Simulation summary

Formula	Symmetry	Method	Remark	Result	measured
double perovskite Ba₂CdReO₆	-	HSE06	-	theoretical smallest valence-to-conduction band separation at the same k-point 1.40 eV	-
Cu3 O5 Sr2	Cmmm	HSE06	-	theoretical smallest valence-to-conduction band separation at the same k-point 3.11 eV	-
C₁₀H₂₀I₂N₂O₂Si₂	P2₁/c	HSE06	-	theoretical smallest valence-to-conduction band separation at the same k-point 4.40 eV; theoretical band gap including spin-orbit coupling 4.13 eV; theoretical smallest same-k valence-to-conduction gap with SOC 4.13 eV	-
Be1 F4 Sr1	P2₁/c	r²SCAN	-	theoretical smallest valence-to-conduction band separation at the same k-point 8.62 eV	-
PbPaCl6	C2/m	HSE06	-	theoretical smallest valence-to-conduction band separation at the same k-point 3.09 eV	-
CaAsS3	P21/c	HSE06	-	theoretical smallest valence-to-conduction band separation at the same k-point 3.32 eV; theoretical band gap including spin-orbit coupling 3.18 eV	-
ordered In₀.₅Ga₀.₅As	I4̄2d	GW (G0W0@r2SCAN)	-	theoretical smallest valence-to-conduction band separation at the same k-point 0.86 eV; quasiparticle weight at the valence band maximum 0.75; quasiparticle weight at the conduction band minimum 0.76; theoretical band gap including spin-orbit coupling 0.76 eV; theoretical smallest same-k valence-to-conduction gap with SOC 0.76 eV	In0.5Ga0.5As (alloy, F-43m): band gap = 0.72 eV (polycrystal, 300 K, direct, n = 5e16 to 2.5e18 cm-3, photoconductivity)
Ir1 Li2 O4	C2/m	HSE06	-	theoretical smallest valence-to-conduction band separation at the same k-point 1.09 eV	-
F7 Rb3 W1	P4/mbm	HSE06	-	theoretical smallest valence-to-conduction band separation at the same k-point 2.16 eV	-
C₁₆H₃₀Si₂	P1̄	HSE06	-	theoretical smallest valence-to-conduction band separation at the same k-point 4.94 eV; theoretical band gap including spin-orbit coupling 4.85 eV	-
C₂₄H₃₀N₂O₆	P1	r2SCAN+rVV10	-	theoretical smallest valence-to-conduction band separation at the same k-point 3.22 eV	-
Ag2 Ga2 S1 Te3	C2	HSE06	-	theoretical smallest valence-to-conduction band separation at the same k-point 1.44 eV; theoretical band gap including spin-orbit coupling 1.29 eV; theoretical smallest same-k valence-to-conduction gap with SOC 1.29 eV	-
Ag1 Cu2 F8 Pd1	C2/m	HSE06	-	theoretical smallest valence-to-conduction band separation at the same k-point 0.86 eV	-
Ba1 Br4 H2	Fdd2	HSE06	-	theoretical smallest valence-to-conduction band separation at the same k-point 5.46 eV; theoretical band gap including spin-orbit coupling 5.38 eV	-
BiFeO4	Cmmm	r2SCAN+U	-	theoretical smallest valence-to-conduction band separation at the same k-point 0.60 eV; theoretical band gap including spin-orbit coupling 0.62 eV	-
B1 La3 N2 O3	Pnma	HSE06	-	theoretical smallest valence-to-conduction band separation at the same k-point 2.15 eV; theoretical band gap including spin-orbit coupling 2.15 eV	-
Ag2 Bi1 Cl6 K1	R3	HSE06	-	theoretical smallest valence-to-conduction band separation at the same k-point 4.01 eV; theoretical band gap including spin-orbit coupling 2.99 eV; theoretical smallest same-k valence-to-conduction gap with SOC 3.03 eV	-
Nb8 O56 P15	P1	HSE06	-	theoretical smallest valence-to-conduction band separation at the same k-point 1.32 eV	-
Bi1 O3 Sc1	R3c	HSE06	-	theoretical smallest valence-to-conduction band separation at the same k-point 4.36 eV; theoretical band gap including spin-orbit coupling 3.83 eV; theoretical smallest same-k valence-to-conduction gap with SOC 3.90 eV	-
Ga1 Na1 O5 Te1	C2/c	r²SCAN	-	theoretical smallest valence-to-conduction band separation at the same k-point 2.58 eV; theoretical band gap including spin-orbit coupling 2.59 eV	-
CaLa2Se4	Cmcm	HSE06	-	theoretical smallest valence-to-conduction band separation at the same k-point 2.05 eV; theoretical band gap including spin-orbit coupling 1.87 eV	-
La1 N1 O1 Sr1	R3m	HSE06	-	theoretical smallest valence-to-conduction band separation at the same k-point 2.68 eV; theoretical band gap including spin-orbit coupling 2.61 eV	-
Na4BeH6	Cc	HSE06	-	theoretical smallest valence-to-conduction band separation at the same k-point 5.41 eV; theoretical band gap including spin-orbit coupling 5.39 eV	-
Ba2MnInS5	Cmc21	HSE06	-	theoretical smallest valence-to-conduction band separation at the same k-point 1.10 eV	-
Cl6 K1 Mg2 Na1	C2/c	r2SCAN+rVV10	-	theoretical smallest valence-to-conduction band separation at the same k-point 5.31 eV	-
Na2 O6 Pb1 Sr3	C2/m	HSE06	-	theoretical smallest valence-to-conduction band separation at the same k-point 2.99 eV; theoretical band gap including spin-orbit coupling 2.88 eV; theoretical smallest same-k valence-to-conduction gap with SOC 3.01 eV	-
Cs1 Na1 Sb1	I4/mmm	HSE06	-	theoretical smallest valence-to-conduction band separation at the same k-point 0.58 eV; theoretical band gap including spin-orbit coupling 0.25 eV; theoretical smallest same-k valence-to-conduction gap with SOC 0.36 eV	-
zincblende ZnPo	-	HSE06	-	theoretical smallest valence-to-conduction band separation at the same k-point 0.54 eV; theoretical band gap including spin-orbit coupling 0.00 eV	-
Fe2 Mg1 O6 Pd1	R3	HSE06	-	theoretical smallest valence-to-conduction band separation at the same k-point 2.76 eV	-
Al2 Cl8 Cs1 K1	R3̄	r2SCAN+rVV10	-	theoretical smallest valence-to-conduction band separation at the same k-point 6.24 eV	-
Dy1 Ho1 Na2 Te4	P2/m	HSE06	4f levels left out	theoretical smallest valence-to-conduction band separation at the same k-point 1.78 eV; theoretical band gap including spin-orbit coupling 1.47 eV; theoretical smallest same-k valence-to-conduction gap with SOC 1.47 eV	-
Bi1 Cu1 O2	C2/m	HSE06	-	theoretical smallest valence-to-conduction band separation at the same k-point 2.58 eV; theoretical band gap including spin-orbit coupling 1.87 eV; theoretical smallest same-k valence-to-conduction gap with SOC 2.39 eV	-